binary-encounter-Bethe (BEB) theory on Hartree-Fock orbitals with an ωB97M-V threshold run on gaseous RhH(PF3)2, name: hydridobis(trifluorophosphine)rhodium (remark: not checked against measurements; Hartree-Fock's electronic state may differ from DFT's) finished: peak total electron-impact ionization cross section = 15.6 Å², electron energy at the peak of the ionization cross section = 104 eV
binary-encounter-Bethe (BEB) theory on Hartree-Fock orbitals with an ωB97M-V threshold run on gaseous Co(acac)2, name: bis(acetylacetonato)cobalt (remark: not checked against measurements; its ionization threshold is unsure; Hartree-Fock's electronic state may differ from DFT's) finished: peak total electron-impact ionization cross section = 29.6 Å², electron energy at the peak of the ionization cross section = 87 eV
binary-encounter-Bethe (BEB) theory on Hartree-Fock orbitals with an ωB97M-V threshold run on gaseous FeH(CO), name: carbonylhydridoiron (remark: not checked against measurements; Hartree-Fock's electronic state may differ from DFT's) finished: peak total electron-impact ionization cross section = 6.25 Å², electron energy at the peak of the ionization cross section = 87 eV
binary-encounter-Bethe (BEB) theory on Hartree-Fock orbitals with an ωB97M-V threshold run on gaseous Hf(MeCp)Me, name: methyl(methylcyclopentadienyl)hafnium (remark: not checked against measurements; Hartree-Fock's electronic state may differ from DFT's; spin-contaminated) finished: peak total electron-impact ionization cross section = 22.3 Å², electron energy at the peak of the ionization cross section = 67 eV
binary-encounter-Bethe (BEB) theory on Hartree-Fock orbitals with an ωB97M-V threshold run on gaseous AlCl2, name: aluminium dichloride (remark: not checked against measurements) finished: peak total electron-impact ionization cross section = 9.18 Å², electron energy at the peak of the ionization cross section = 64 eV
binary-encounter-Bethe (BEB) theory on Hartree-Fock orbitals with an ωB97M-V threshold run on gaseous Zr(OtBu)3, name: tris(tert-butoxo)zirconium (remark: not checked against measurements; Hartree-Fock's electronic state may differ from DFT's) finished: peak total electron-impact ionization cross section = 39.9 Å², electron energy at the peak of the ionization cross section = 79 eV
binary-encounter-Bethe (BEB) theory on Hartree-Fock orbitals with an ωB97M-V threshold run on gaseous LaCl2, name: lanthanum dichloride (remark: not checked against measurements; Hartree-Fock's electronic state may differ from DFT's) finished: peak total electron-impact ionization cross section = 12.5 Å², electron energy at the peak of the ionization cross section = 61 eV
binary-encounter-Bethe (BEB) theory on Hartree-Fock orbitals with an ωB97M-V threshold run on gaseous CH2I, name: iodomethyl radical (remark: not checked against measurements) finished: peak total electron-impact ionization cross section = 7.96 Å², electron energy at the peak of the ionization cross section = 59 eV
binary-encounter-Bethe (BEB) theory on Hartree-Fock orbitals with an ωB97M-V threshold run on gaseous AlCl(NHtBu), name: (tert-butylamido)chloroaluminium (remark: not checked against measurements) finished: peak total electron-impact ionization cross section = 18.6 Å², electron energy at the peak of the ionization cross section = 72 eV
binary-encounter-Bethe (BEB) theory on Hartree-Fock orbitals with an ωB97M-V threshold run on gaseous Pt(PF3)2, name: bis(trifluorophosphine)platinum (remark: not checked against measurements; Hartree-Fock's electronic state may differ from DFT's) finished: peak total electron-impact ionization cross section = 15.8 Å², electron energy at the peak of the ionization cross section = 101 eV
binary-encounter-Bethe (BEB) theory on Hartree-Fock orbitals with an ωB97M-V threshold run on gaseous GaMeEt, name: ethyl(methyl)gallium (remark: not checked against measurements) finished: peak total electron-impact ionization cross section = 12.1 Å², electron energy at the peak of the ionization cross section = 70 eV
binary-encounter-Bethe (BEB) theory on Hartree-Fock orbitals with an ωB97M-V threshold run on gaseous Mo(NtBu)(NH2), name: amido(tert-butylimido)molybdenum (remark: not checked against measurements; Hartree-Fock's electronic state may differ from DFT's) finished: peak total electron-impact ionization cross section = 20.1 Å², electron energy at the peak of the ionization cross section = 75 eV
binary-encounter-Bethe (BEB) theory on Hartree-Fock orbitals with an ωB97M-V threshold run on gaseous HfI3, name: hafnium triiodide (remark: not checked against measurements; Hartree-Fock's electronic state may differ from DFT's) finished: peak total electron-impact ionization cross section = 19.5 Å², electron energy at the peak of the ionization cross section = 55 eV
binary-encounter-Bethe (BEB) theory on Hartree-Fock orbitals with an ωB97M-V threshold run on gaseous SbBr2(NH2), name: amidodibromoantimony (remark: not checked against measurements) finished: peak total electron-impact ionization cross section = 14.4 Å², electron energy at the peak of the ionization cross section = 63 eV
binary-encounter-Bethe (BEB) theory on Hartree-Fock orbitals with an ωB97M-V threshold run on gaseous CHBr2, name: dibromomethyl radical (remark: not checked against measurements) finished: peak total electron-impact ionization cross section = 10.0 Å², electron energy at the peak of the ionization cross section = 65 eV
binary-encounter-Bethe (BEB) theory on Hartree-Fock orbitals with an ωB97M-V threshold run on gaseous Ni(PF3), name: (trifluorophosphine)nickel (remark: not checked against measurements; its ionization threshold is unsure; Hartree-Fock's electronic state may differ from DFT's) finished: peak total electron-impact ionization cross section = 9.22 Å², electron energy at the peak of the ionization cross section = 120 eV